Calculated properties

| Compound | Space group | Theory | Result |
|---|---|---|---|
| Pb3Fe2(PO4)4 | P2_1/c, No. 14 | r2SCAN+U | bulk elastic modulus 82 GPa |
| Na2TlFeO4 | P2/m | HSE | largest absolute integrated magnetization in any Fe atomic sphere 4.08 μB; largest absolute integrated magnetization in any O atomic sphere 0.20 μB |
| Nb4Zn | Fmmm | r²SCAN | bare plasma frequency ωpl 6.16 eV; root-mean-square Fermi velocity 5.58 ×10⁵ m/s; ρ·λ 7.86 ×10⁻¹⁶ Ω m²; minimum plasma frequency 4.78 eV; largest principal plasma frequency 7.21 eV; ρλ product along the best axis 5.67 ×10⁻¹⁶ Ω m² |
| Bi3S4Cl | C2/m | r2SCAN+rVV10 | E_f -0.58 eV/atom |
| Ba6Pt3Bi | P2_1/m, No. 11 | r²SCAN | mean atomic volume 39.0 A^3/atom |
| HfCoNi2 | P4/mmm, No. 123 | r²SCAN | total magnetic moment per atom 0.20 μB per atom |
| Y2Nb3Ge4 | Pnma, No. 62 | r²SCAN | density of electronic states at εF 0.33 per eV per atom |
| C11H9NO4 | P-1, No. 2 | r2SCAN+rVV10 | electron DOS effective mass 4.6 mₑ; Nc at 300 K 2.5e+20 cm⁻³; CB1–CB2 separation 0.05 eV; effective hole mass 2.1 mₑ; valence band DOS mass 2.5 mₑ; valence-band effective DOS at 300 K 9.9e+19 cm⁻³ |
| Au6Zn5 | Immm | r²SCAN | avg. Im ε_inter for λ from 800 to 2500 nm 43 |
| Ra4CaMn2MoO12 | R3m, No. 160 | r2SCAN+U shifted to the HSE06 gap | refractive index in the long-wavelength limit 2.14; optical dielectric constant 4.56; index of refraction n for 589 nm light 2.21; long-wavelength birefringence 0.071; birefringence at 589 nm 0.093; V-number 19 |
| Ba5PbP2 | I4/mcm, No. 140 | r2SCAN+rVV10 | E_f -1.07 eV/atom |
| BaPd2Au | R-3m, No. 166 | r²SCAN | density of electronic states at εF 0.28 per eV per atom |